Computed values

## monoclinic AgInSO in P2/m, no. 10
SevenNet-l3i5 (machine-learned potential) results
volume per atom: 18.3 Å³/atom

## tetragonal Sc5FeZn4 in P4/mmm, no. 123
DFT (PBEsol) results
frequency of the lowest Γ-point optical mode (negative values denote imaginary frequencies): 62.14 cm⁻¹

## tetragonal Nb3Ru5B2 in P4/mbm, no. 127, chlorine dopant on a boron site, substituted fraction x = 1/8
optPBE-vdW results
remark: doubtful: it includes the strain energy of another functional's geometry
energy of substitution: 5.08 eV

## tetragonal TbNi2B2C(100) slab in I4/mmm, no. 139, 3.5 Å thick film
MACE-MPA-0 (machine-learned potential) results
surface energy per unit area: 2.00 J m-2

## MgCu2Zn3O6 in P31m
AM05 results
calculated energy band gap: 0.00 eV

## Co2Si3, thin film exposing the (0001) face, thickness: approx. 9 Å
hybrid DFT (HSE06) results
work function φ: 4.63 eV

## tetragonal FeIr4ZnGa2 in P4/mmm, no. 123, neutral zinc monovacancy, 32-atom supercell
DFT (r2SCAN) results
mean outward displacement of first-shell atoms from the defect site: -0.001 angstrom
largest atomic shift in the host crystal: 0.060 angstrom

## Hf2ZrSnSe8 in C2/m
r²SCAN+rVV10 results
unit-cell parameter a: 13.14 angstrom
b: 7.580 angstrom
c: 7.689 angstrom
ρ_calc: 6.320 g/cm3
⟨d_NN⟩: 2.679 angstrom
cell angle beta (conventional cell): 124.7 deg

## monoclinic La2Pd6SnGe in C2/m, no. 12
DFT (r2SCAN) results
enthalpy of formation: -0.74 eV atom⁻¹

## Ti4VC2N3 in R3m, Pb substituting for Ti (site 1 of 4), 1 in 16
hybrid DFT (HSE06) results
density of states within about 0.4 eV of the Fermi energy: 0.276 states/eV per atom

## tetragonal Li2TlI3 in P-4m2, no. 115, mercury dopant on a thallium site, substituted fraction x = 1/4
DFT-LDA results
remark: doubtful
total magnetic moment per cell: 0.324 μ_B
maximum local spin moment: 0.108 μ_B

## W2Ga2Al7 in C2/m
HISS+SOC results
density of states within about 0.4 eV of the Fermi energy: 0.244 states/eV per atom